{"compound": "gas-phase ion-pair formation e⁻ + AlMe2(Me-amd) → AlMe2⁺ + Me-amd⁻ + e⁻", "system": "Me-amd: N,N'-dimethylacetamidinato", "method": "ωB97M-V//ωB97X-D3(BJ)", "remark": "not checked against measurements", "thermodynamic energy threshold E_thr at 0 K [eV]": 9.52}
{"compound": "appearance of F⁺ from gaseous PtF4 under electron impact (co-products: PtF3 + 2 e⁻)", "method": "B2GP-PLYP-D3(BJ)//ωB97X-D3(BJ)", "remark": "not checked against measurements", "thermodynamic energy threshold E_thr at 0 K [eV]": 20.35}
{"compound": "gas-phase ion-pair dissociation e⁻ + IrH(PF3)3 → Ir(PF3)3⁺ + H⁻ + e⁻", "method": "r2SCAN-D4//ωB97X-D3(BJ)", "remark": "not checked against measurements", "thermodynamic energy threshold E_thr at 0 K [eV]": 10.23}
{"compound": "dissociative electron ionisation of an isolated VOBr3 molecule into VOBr2⁺, atomic bromine and 2 outgoing electrons", "method": "ωB97M-V//ωB97X-D3(BJ)", "remark": "not checked against measurements", "thermodynamic energy threshold E_thr at 0 K [eV]": 12.16}
{"compound": "gas-phase dissociative electron attachment e⁻ + Ga(C5Me5)Me → GaMe + C5Me5⁻", "method": "r2SCAN-D4//ωB97X-D3(BJ)", "remark": "not checked against measurements", "thermodynamic energy threshold E_thr at 0 K [eV]": -0.01}
{"compound": "gas-phase ion-pair formation e⁻ + WCl5(NEtMe) → WCl4(NEtMe)⁺ + Cl⁻ + e⁻", "method": "B2GP-PLYP-D3(BJ)//ωB97X-D3(BJ)", "remark": "not checked against measurements", "thermodynamic energy threshold E_thr at 0 K [eV]": 6.44}
{"compound": "the gas-phase ion-pair formation e⁻ + SiI → Si⁺ + I⁻ + e⁻", "method": "B2GP-PLYP-D3(BJ)//ωB97X-D3(BJ)", "remark": "not checked against measurements", "thermodynamic energy threshold E_thr at 0 K [eV]": 8.11}
{"compound": "gas-phase ion-pair formation e⁻ + ZrCl3(dmp) → ZrCl3⁻ + dmp⁺ (rearranged) + e⁻", "system": "dmp: 3-dimethylaminopropyl", "method": "ωB97M-V//ωB97X-D3(BJ)", "remark": "not checked against measurements; a ground state's spin is unsure", "thermodynamic energy threshold E_thr at 0 K [eV]": 7.29}
{"compound": "electron-induced dipolar dissociation of gaseous GeCl(OH) into GeCl⁺ and OH⁻", "method": "CCSD(T)//ωB97X-D3(BJ)", "remark": "not checked against measurements", "thermodynamic energy threshold E_thr at 0 K [eV]": 10.08}
{"compound": "Br-loss channel forming Ir(CO)2⁻ in DEA to gaseous IrBr(CO)2", "method": "r2SCAN-D4//ωB97X-D3(BJ)", "remark": "not checked against measurements", "thermodynamic energy threshold E_thr at 0 K [eV]": 1.41}
{"compound": "gas-phase dissociative ionization e⁻ + HfCl2(OEt) → HfCl2⁺ + OEt + 2 e⁻", "method": "CCSD(T)//ωB97X-D3(BJ)", "remark": "not checked against measurements; a structure keeps a stray imaginary mode", "thermodynamic energy threshold E_thr at 0 K [eV]": 12.90}
{"compound": "gas-phase dissociative ionization e⁻ + SiH3(NsBu2) → SiH2(NsBu2)⁺ + H + 2 e⁻", "method": "r2SCAN-D4//ωB97X-D3(BJ)", "remark": "not checked against measurements", "thermodynamic energy threshold E_thr at 0 K [eV]": 9.60}